DFT results

## orthorhombic As2 Au3 Cs3 (Cmce)
r2SCAN meta-GGA results
formation energy: -0.61 eV/atom